First-principles data

According to r²SCAN+rVV10 with HSE06 band edges, the palladium interstitial (Pd_i) in zinc blende indium monoarsenide (growth conditions chosen to minimise the dopant's formation energy, Pd chemical potential -0.66 eV referenced to the element) (remark: a lower state may be missing; the defect may not keep this charge in a larger cell; not checked against measurements) has a charge-state +3 formation energy (EF at the VB maximum) of 2.12 eV and a charge-state +2 formation energy (EF at the VB maximum) of 1.62 eV.

According to r²SCAN with HSE06 band edges, O on C's site in C (Fd-3m) (in the growth that favours it most, with chemical potentials relative to the elements of -2.1 eV for O and 0.12 eV for C) (remark: not checked against measurements) has a charge-state +2 formation energy (EF at the VB maximum) of 4.67 eV, a charge-state +1 formation energy (EF at the VB maximum) of 5.13 eV and a charge-state -1 formation energy (EF at the VB maximum) of 11.37 eV.

According to r²SCAN+rVV10 with HSE06 band edges, the platinum interstitial (Pt_i) in 2H-moly disulfide (P6_3/mmc) (growth conditions chosen to minimise the dopant's formation energy, Pt chemical potential -0.09 eV referenced to the element) (remark: a lower state may be missing; not checked against measurements) has a charge-state 0 formation energy (EF at the VB maximum) of 1.83 eV and a formation energy with the Fermi level at midgap of 1.83 eV.

According to r²SCAN with HSE06 band edges, Bi on Zr's site in HfZrO4 (P-1) (an ordered alloy, in the growth that favours it most, with chemical potentials relative to the elements of -1.56 eV for Bi and -9.04 eV for Zr) (remark: not checked against measurements) has a charge-state +1 formation energy (EF at the VB maximum) of -0.40 eV, a charge-state 0 formation energy (EF at the VB maximum) of 1.55 eV, a charge-state -1 formation energy (EF at the VB maximum) of 3.48 eV and a formation energy with the Fermi level at midgap of 0.79 eV.

At the r²SCAN with HSE06 band edges + a polaron self-interaction correction level, a substitutional boron impurity at the gallium site (BGa) in α-gallium sesquioxide (at the chemical-potential limit giving the lowest formation energy, Δμ(B) = -1.53 eV, Δμ(Ga) = -0.17 eV (elemental references)) (remark: not checked against measurements) shows a charge-state +1 formation energy (EF at the VB maximum) of 0.34 eV.

At the r²SCAN with HSE06 band edges level, a substitutional silver impurity at the silicon site (AgSi) in β-trisilicon tetranitride (at the chemical-potential limit giving the lowest formation energy, Δμ(Ag) = 0 eV, Δμ(Si) = -1.6 eV (elemental references)) (remark: not converged with the cell's size; not checked against measurements) shows a charge-state +1 formation energy (EF at the VB maximum) of 8.49 eV, a charge-state 0 formation energy (EF at the VB maximum) of 8.91 eV, a charge-state -1 formation energy (EF at the VB maximum) of 10.22 eV, a charge-state -2 formation energy (EF at the VB maximum) of 12.46 eV and a formation energy with the Fermi level at midgap of 6.70 eV.

At the r²SCAN with HSE06 band edges + a polaron self-interaction correction level, a substitutional indium impurity at the titanium site (InTi) in rutile titanium(IV) oxide (P4_2/mnm) (at the chemical-potential limit giving the lowest formation energy, Δμ(In) = -3.01 eV, Δμ(Ti) = -7.76 eV (elemental references)) (remark: not checked against measurements) shows a charge-state 0 formation energy (EF at the VB maximum) of 2.35 eV.

According to r²SCAN with HSE06 band edges, the tantalum interstitial (Ta_i) in β-moly disilicide (P6_222) (growth conditions chosen to minimise the dopant's formation energy, Ta chemical potential -0.81 eV referenced to the element) (remark: an unsure finite-size correction; a lower state may be missing; the guest may have taken a host atom's site; not checked against measurements) has a charge-state +1 formation energy (EF at the VB maximum) of 9.03 eV, a charge-state -1 formation energy (EF at the VB maximum) of 9.64 eV and a formation energy with the Fermi level at midgap of 9.30 eV.

At the r²SCAN with HSE06 band edges + a polaron self-interaction correction level, interstitial K in α-Al2O3 (R-3c) (in the growth that favours it most, with chemical potentials relative to the elements of -0.57 eV for K) (remark: a lower state may be missing; not checked against measurements) shows a charge-state 0 formation energy (EF at the VB maximum) of 12.62 eV.

According to HSE06, a substitutional silver impurity at the zirconium site (AgZr) in ferroelectric orthorhombic zirconium(IV) oxide (using elemental reference phases for the atomic chemical potentials) (remark: a hybrid suits this metal reservoir poorly; not checked against measurements) has a charge-state -3 formation energy (EF at the VB maximum) of 19.13 eV.

At the r²SCAN with HSE06 band edges level, In on C's site in 3C-SiC (F-43m) (in the growth that favours it most, with chemical potentials relative to the elements of 0 eV for In and -0.59 eV for C) (remark: not converged with the cell's size; not checked against measurements) shows a charge-state +2 formation energy (EF at the VB maximum) of 6.18 eV, a charge-state +1 formation energy (EF at the VB maximum) of 7.50 eV, a charge-state 0 formation energy (EF at the VB maximum) of 9.24 eV, a charge-state -1 formation energy (EF at the VB maximum) of 11.44 eV and a formation energy with the Fermi level at midgap of 8.40 eV.

At the r²SCAN with HSE06 band edges level, a substitutional gold impurity at the zinc site (AuZn) in IGZO (R3m) (at the chemical-potential limit giving the lowest formation energy, Δμ(Au) = 0 eV, Δμ(Zn) = -2.18 eV (elemental references)) (remark: the defect may not keep this charge in a larger cell; an unsure finite-size correction; not checked against measurements) shows a charge-state +3 formation energy (EF at the VB maximum) of 1.02 eV.

According to r²SCAN+rVV10 with HSE06 band edges, C on Se's site in As2Se3 (C2/m) (on the 4i site with 3 As neighbours at a mean 2.64 Å, in the growth that favours it most, with chemical potentials relative to the elements of 0 eV for C and -0.2 eV for Se) (remark: not checked against measurements) has a charge-state 0 formation energy (EF at the VB maximum) of 3.68 eV, a charge-state -3 formation energy (EF at the VB maximum) of 4.89 eV and a charge-state -4 formation energy (EF at the VB maximum) of 5.44 eV.

At the r²SCAN with HSE06 band edges level, interstitial Co in MgO (Fm-3m) (in the growth that favours it most, with chemical potentials relative to the elements of 0 eV for Co) (remark: a lower state may be missing; an unsure finite-size correction; not checked against measurements) shows a charge-state +3 formation energy (EF at the VB maximum) of 1.06 eV.

At the r²SCAN+rVV10 with HSE06 band edges level, vanadium (V, which isn't a vacancy) on Ge's site in α-GeTe (R3m) (in the growth that favours it most, with chemical potentials relative to the elements of -1.49 eV for V and 0 eV for Ge) (remark: not checked against measurements) shows a charge-state 0 formation energy (EF at the VB maximum) of 0.77 eV and a formation energy with the Fermi level at midgap of 0.77 eV.

According to r²SCAN with HSE06 band edges, interstitial O in wurtzite AlN (P63mc) (in the growth that favours it most, with chemical potentials relative to the elements of -4.03 eV for O) (remark: a lower state may be missing; not checked against measurements) has a charge-state +2 formation energy (EF at the VB maximum) of 4.31 eV, a charge-state +1 formation energy (EF at the VB maximum) of 4.26 eV, a charge-state 0 formation energy (EF at the VB maximum) of 5.45 eV, a charge-state -1 formation energy (EF at the VB maximum) of 9.25 eV, a charge-state -2 formation energy (EF at the VB maximum) of 12.14 eV and a formation energy with the Fermi level at midgap of 5.45 eV.